DFT results

A Ga atom (bonded to 5 O; 3.53 Å from the defect) at an O vacancy (charge +2; the missing O was bonded to 3 In; nearest metals In at 2.3 Å, In at 2.5 Å, In at 2.7 Å, In at 3.2 Å and Ga at 3.5 Å) in InGaZnO4 quenched into the amorphous state at 270 K ps⁻¹ was studied in r2SCAN (remark: such values missed their lab check; a learned potential made the glass; the sign means little, as η is near 1), where its nuclear quadrupole coupling constant C_Q of ⁷¹Ga equals 14.2 MHz and its quadrupolar asymmetry equals 0.97.